When a neutral P-on-Al antisite (site 1 of 4) in In2Al4PSb5 in P1 (24-atom cell, from the pure elements) is calculated with vdW-DF-cx (remark: doubtful: it includes the strain energy of another functional's geometry), the defect formation energy is 1.7 eV.

We ran BEEF-vdW on CuIn6Sb2 in P-62m and found that its density of states within about 0.2 eV of the Fermi level is 0.476 states/eV per atom.

We ran DFT-r2SCAN on a substitutional zinc impurity at the aluminum site (ZnAl) in CuAlSSe in I212121 (25% Zn doping) and found that its lattice constant a is 5.419 Å, its lattice constant b is 5.428 Å, its lattice constant c is 10.86 Å, its mean distance from the doped site to its 4 nearest neighbours is 2.378 Å and its change in volume per atom is 0.283 %.

We ran DFT-r2SCAN on monoclinic indium niobate and found that its shear modulus (Hill average) is 68.47 GPa, its Young's modulus (Hill average) is 182.6 GPa, its Poisson's ratio (Hill average) is 0.333, its longitudinal speed of sound in a polycrystal is 6.641 km/s, its transverse speed of sound in a polycrystal is 3.323 km/s and its elastic Debye temperature is 483.0 K.

When the (110) face of Heusler Ni2MnSn in Fm-3m (thickness t = 6.3 Å) is calculated with DFT-PBEsol, the density of states within about 0.2 eV of the Fermi level is 0.587 states/eV per atom, the spin polarisation near the Fermi level is -18.10 % and the largest spin moment on one atom is 3.773 μB.

We ran PET-MAD-S 1.6+D3(BJ) (machine-learned potential) on the (100) face of potassium platinum hydride K2PtH4 in P42/mnm (thickness t = 13.9 Å) and found that its surface energy is 0.3 J/m2.

We ran HSE03 on a neutral vanadium interstitial in rubidium manganese vanadium bromide RbMnVBr6 in P312 (27-site supercell) and found that its net spin moment of the cell is 26 μB and its largest spin moment on one atom is 4.630 μB.

We ran DFT-r2SCAN on a neutral indium vacancy (VIn) in Au3Ag2In intermetallic in P-6m2 (24-site supercell) and found that its mean outward shift of the defect site's first shell of neighbours is -0.030 Å and its largest shift of a host atom is 0.062 Å.

We ran PET-OMat-S (machine-learned potential) on TiAu3Zn2 in P4/mmm and found that its bulk modulus is 116 GPa.

We ran DFT-HSE06 on a substitutional cadmium impurity at the yttrium site (CdY) in strontium yttrium fluoride SrYF5 in C2/c (1/4 substitution) and found that its lattice constant a is 4.259 Å, its lattice constant b is 15.94 Å, its lattice constant c is 5.779 Å, its mean distance from the doped site to its 8 nearest neighbours is 2.385 Å and its change in volume per atom is 1.514 %.

We ran r2SCAN+SOC on a neutral Pt-on-Zn antisite (site 2 of 2) in TaPt4Zn3 in P4/mmm (32-atom cell) and found that its density of states within about 0.4 eV of the Fermi level is 0.366 states/eV per atom.

We ran DFT-HSE06 on Si substituting for In (site 3 of 7) in In7NP6 in Cm (1 in 21) and found that its theoretical gap between filled and empty levels is 0.000 eV.